crystal; case; functional; remark; result
the gas-phase dissociative electron attachment e⁻ + FeBr2(CO)4 → FeBr(CO)4⁻ + Br; -; ωB97M-V//ωB97X-D3(BJ); "not checked against measurements; far from the other functionals; the double hybrid and the other functionals disagree"; thermodynamic energy threshold E_thr at 0 K -0.11 eV
S at the Σ17 (530)[001] symmetric tilt grain boundary in bcc Mo; interstitial, 1.15 solute atoms per nm²; DFT-r2SCAN; -; "minimum S-Mo distance 2.27 Å; QTAIM (Bader) atomic charge of the S solute -1.33 e; grain boundary expansion relative to the clean boundary, measured along the boundary normal 0.13 Å"
bare copper(111); "reaction Hf(OtBu)4 → Hf(OtBu)3* + OtBu* (Hf(OtBu)4 = tetrakis(tert-butoxo)hafnium) at a full inhibitor layer of 3-hexyne (bound by hexyne → C6H9* + ½ H2; 2.7 per nm²), 1.48 nm² periodic slab, gas held at 10 Pa"; transition-state theory on rev-vdW-DF2//r2SCAN+rVV10; "not checked against measurements; a higher saddle may lie on the way; an unconfirmed saddle; the product can fall back, so it assumes a further step that takes 1 s; with estimated vibrations"; "common logarithm of the net per-site reaction rate in s⁻¹ at 150 °C, competition from other reactions ignored -51.1; common logarithm of the net per-site reaction rate in s⁻¹ at 250 °C, competition from other reactions ignored -44.4; common logarithm of the net per-site reaction rate in s⁻¹ at 350 °C, competition from other reactions ignored -39.8"
gas-phase dissociation MgH(NMe2) → Mg(NMe2) + H; -; PBE0-D3(BJ)//ωB97X-D3(BJ); not checked against measurements; bond dissociation energy at 0 K 2.77 eV
H transfer from H₂O* to Me-amd* to form HMe-amd* and OH* on Rh(111); HMe-amd: N,N'-dimethylacetamidine, Me-amd: N,N'-dimethylacetamidinate; rev-vdW-DF2; this method missed its lab check; activation energy Ea (reference: reactants adsorbed separately) 0.19 eV
tetragonal (P42/nmc) Hf0.5Zr0.5O2 with Si on 6.25% of the cation sites; clamped to the polar phase's (111) plane at -3% biaxial strain, in its own lowest orientation, one quasi-random Hf15Zr15Si2O64 cell; DFT-r2SCAN; "not checked against measurements; the tetragonal cell is distorted, and is tetragonal only on average"; "pseudocubic lattice parameter, shortest axis 5.056 Å; intermediate pseudocubic lattice parameter 5.111 Å; longest pseudocubic lattice parameter 5.249 Å"
octafluorocyclobutane adsorbed on amorphous SiO2 with 4.1 Si-CH3 per nm²; undissociated, 0.69 molecules/nm²; HSE06-D3//r2SCAN+rVV10; "not checked against measurements; one small patch, and a learned potential made the glass"; binding energy to the surface (negative if bound) -0.28 eV
hydrogenated amorphous silicon carbonitride (SiCN:H) with 39% H (modelled as Si36N22C28H54); reaction Si-H + HBr → Si-Br + H2 of one molecule with one Si-H bond, mean over 3 typical bonds; rev-vdW-DF2 on r2SCAN+rVV10 geometries; "barely checked against measurements; the glass is a bond-switching model; probably about 0.2 eV too low, to judge by coupled cluster on molecules"; "energy of the transition state with respect to the separated reactants (free molecule and glass) 0.78 eV; energy barrier relative to the most stable pre-reaction complex at the bond 1.26 eV"
gaseous RuMeF2⁻; triplet, anion of: difluoro(methyl)ruthenium; B2GP-PLYP-D3(BJ)//ωB97X-D3(BJ); the singlet is spin-contaminated, so the true gap is probably about twice this; singlet–triplet electronic energy gap (ES − ET) 0.45 eV
free-standing Hf₀.₅Zr₀.₅O₂ slab (parent phase: tetragonal P42/nmc, orientation: (101), cation layers: 3); indices based on a 3.6 × 3.6 × 5.2 Å unit cell, layered Hf/Zr ordering, bare surfaces; HSE06 on r2SCAN+rVV10 geometries; "not checked against measurements; it may have no barrier to the lower form; only metastable; the k-mesh can miss a band edge"; "electron affinity from the bulk band edge for the surface with the higher vacuum level 2.39 eV; electron affinity χ of the lower-E_vac face, referenced to the bulk conduction band minimum 2.36 eV"
gas-phase dissociative electron attachment e⁻ + SiMe3(vinyl) → SiMe2(vinyl)⁻ + CH3; -; ωB97M-V//ωB97X-D3(BJ); not checked against measurements; thermodynamic energy threshold E_thr at 0 K 2.89 eV
4L-MoSe₂ with an AbA–BcB–CaC–AbA stacking sequence; bottom-up stacking notation, uppercase anions, clamped-ion calculation with symmetric dual-gate doping and 300 K carriers, vacuum potentials extrapolated to the plane halfway between the outermost atoms and taken as top minus bottom; rev-vdW-DF2 with spin-orbit coupling; the same calculation in r2SCAN+rVV10 missed its lab check; electrostatic potential difference across the stack at an electron concentration of 3×10¹³ cm⁻² -42.0 mV